First-principles data

Nb2 Ni1 Pt1 (No. 123)
functional: LDA
remark: doubtful
Fermi velocity averaged over the Fermi surface: 4.749 10⁵ m/s

titanium (No. 191), +2.4% uniaxial strain parallel to [1-100]
functional: vdW-DF-cx
Fermi velocity averaged over the Fermi surface: 2.035 10⁵ m/s

Au2 In1 Zr1 (No. 47)
functional: LDA (VWN)
remark: doubtful
Fermi velocity averaged over the Fermi surface: 5.821 10⁵ m/s

Ir1 Rh1 W2 (No. 65)
functional: BEEF-vdW
remark: doubtful
Fermi velocity averaged over the Fermi surface: 6.596 10⁵ m/s

Au1 Zn1 (No. 187), fixed AuAl cell
functional: HSE
remark: doubtful
Fermi velocity averaged over the Fermi surface: 11.24 10⁵ m/s

C2 Hf1 Nb1 (No. 166), (11-20) biaxial strain, ε = +2%
functional: MGGAC
Fermi velocity averaged over the Fermi surface: 6.577 10⁵ m/s

Sr2 Y1 (No. 139)
functional: HSE
Fermi velocity averaged over the Fermi surface: 2.265 10⁵ m/s

Ag1 Cu1 (No. 221)
functional: PBEsol+SOC
remark: doubtful
Fermi velocity averaged over the Fermi surface: 10.41 10⁵ m/s

Ir1 Pt3 (No. 221), fixed IrRh₃ cell
functional: r²SCAN
remark: doubtful
Fermi velocity averaged over the Fermi surface: 4.134 10⁵ m/s

Ag2 Cu1 In1 (No. 139)
functional: HSE
remark: doubtful
Fermi velocity averaged over the Fermi surface: 13.56 10⁵ m/s

Au1 In1 Ni2 (No. 123), fixed Pd₂AuIn cell
functional: GGA-PBEsol
remark: doubtful
Fermi velocity averaged over the Fermi surface: 2.722 10⁵ m/s

platinum monoboride (No. 129)
functional: AM05
remark: doubtful: the k-mesh, or the interpolation on it, may be too coarse
Fermi velocity averaged over the Fermi surface: 4.275 10⁵ m/s

Cd1 Nb1 Pt2 (No. 123)
functional: LAK
remark: doubtful
Fermi velocity averaged over the Fermi surface: 6.185 10⁵ m/s

W2CuAl (Pmmm)
functional: r2SCAN+SOC
remark: doubtful
Fermi velocity averaged over the Fermi surface: 4.389 10⁵ m/s

ordered Ti₀.₅Zr₀.₅Zn (No. 225)
functional: HSE
remark: doubtful
Fermi velocity averaged over the Fermi surface: 3.241 10⁵ m/s

L10 AuCu (P4/mmm)
functional: LDA
remark: doubtful
Fermi velocity averaged over the Fermi surface: 9.680 10⁵ m/s